- low quartz (SiO₂), carbon substituting for silicon (C_Si), charge 0, C2 symmetry, local vibrational mode: the 3rd highest of 6, in a phonon gap: PBEsol at r2SCAN's lattice (remark: its lab check passed, but had no case like this) ω_harm 968 1/cm
- otherwise H-covered Si(110), gain peak (mostly the Si-H stretch of SiH bonded to three Si) in the infrared difference spectrum (after less before, reacting groups only, field normal to the surface, 20 cm-1 line width) of the step SiH3Cl(g) → SiH3* + Cl* (at two bonded surface atoms (bare Si and bare Si)), 1.3 nm² cell: r2SCAN+rVV10 (remark: the product may have lower forms) harmonic vibrational wavenumber ν̃ 2176 1/cm